According to SevenNet-l3i5 (machine-learned potential), Hf₅Cd [P4/mmm] (-1% uniaxial strain along [100]) has a volume of 22.3 Å³/atom.